Crystal; Space group; Method; Theoretical band gap [eV]; measured
barium titanium tin oxide (Ba2TiSnO6); No. 25; HSE06; 3.61; -
V2H; I41/amd; GGA-PBEsol; 0.00; VH0.5 (alloy): band gap = 0 eV (a metal, no gap)